Within r2SCAN+rVV10, the band of the Hf-O stretch of O bonded to two Hf (mixed with the skeletal bend at Hf bonded to two Cl and two O; one mode per cell) at the reacting site after the step O-H* + O-HfCl3* → (O)2HfCl2* + HCl (earlier: HfCl4 binds at O-H and loses Cl as HCl) on hydroxyl-terminated monoclinic HfO2(-111) with 2.3 terminal and 2.3 bridged OH per nm² (1.3 nm² supercell) (remark: not checked against measurements; the product may have lower forms; less sure, as it couples to atoms that were held) is found to have an infrared intensity (per cell, field normal to the surface) of 21 km/mol.

Within ωB97M(2)//PBE0-D3(BJ), the gas-phase reaction Hf(NEt2)4 + H2S → Hf(NEt2)3(SH) + HNEt2 (remark: not checked against measurements; the barrier from the reactants' complex may be much higher) is found to have an activation enthalpy at 298 K (one step, from separated reactants) of 3.8 kJ/mol.

A Li atom occupying a Zn lattice site in ZnInGaO4 (indium gallium zinc oxide) [R3m, no. 160] (ordered approximant, net defect charge -1 e, 1×10²⁶ defects/m³, e-ph scattering omitted) was studied in HSE06 (partly with r2SCAN force constants) + T-matrix and Boltzmann transport (remark: the same calculation in r2SCAN missed its lab check on dopants that give free carriers; the defect's scattering is probably a little low; the real, disordered material conducts heat much less well), where its mean phonon-defect scattering rate (0.5 THz) equals 0.0055 ns⁻¹, its mean phonon-defect scattering rate (1 THz) equals 0.093 ns⁻¹, its mean phonon-defect scattering rate (1.5 THz) equals 0.48 ns⁻¹, its mean phonon-defect scattering rate (2 THz) equals 1.7 ns⁻¹, its mean phonon-defect scattering rate (3 THz) equals 24 ns⁻¹ and its mean phonon-defect scattering rate (4 THz) equals 39 ns⁻¹.

Within r2SCAN+rVV10, monoclinic (P21/c) ZrO2 with La on 12.5% of the cation sites and F on 6.25% of the anion sites (stress-free, one quasi-random Zr28La4O60F4 cell) is found to have an effective coordination number of F of 2.7 and a mean bond length of F of 2.270 Å.